{"compound": "CdSiP2", "space_group": "I-42d", "system": "Zn substituting for Si, 1 in 8", "method": "r2SCAN+rVV10", "ΔE_sub [eV]": 1.91}
{"compound": "W8Cr", "space_group": "I4/mmm", "system": "neutral Cr on the W site (14-fold site), 27-atom cell", "method": "r2SCAN", "DOS within ~0.4 eV of EF [states/eV per atom]": 0.516}